α-cristobalite SiO2(101) with 4.9 single Si-OH groups per nm², reaction O-VO(OiPr)2* + H2O → O-V(OH)2(OiPr)2* (addition across a double bond; following O-H* + VO(OiPr)3 → O-VO(OiPr)2* + iPrOH; the grafted V is bonded to one O of the surface), cell cross-section 1.63 nm² parallel to the surface by r²SCAN+rVV10 → zero-point energy correction to the activation energy from the adsorbed state -0.13 eV, ZPE(TS) − ZPE(separated reactants) -0.02 eV, zero-point vibrational contribution to ΔE_ads in the pre-reaction state 0.10 eV, ZPE contribution to the overall reaction energy, from the separated reactants to the product 0.09 eV